First-principles data

HgCd3GeTe6 (space group Cc) by HSE06 hybrid DFT -> computed least direct gap 0.67 eV, computed band gap with spin-orbit coupling 0.48 eV, density 6.15 g/cm³, energy above competing phases 46 meV/atom
rocksalt lead sulfide by HSE06 hybrid DFT -> computed least direct gap 0.87 eV; vs expt.: smallest direct gap 0.41 eV (rocksalt, 300 K, direct)
CuGaSnTe4 (space group I-4) by HSE06 hybrid DFT -> computed least direct gap 1.18 eV, density 5.72 g/cm³, energy above competing phases 6 meV/atom
Ag2ZnSnTe4 (space group I-4) by HSE06 hybrid DFT -> computed least direct gap 0.85 eV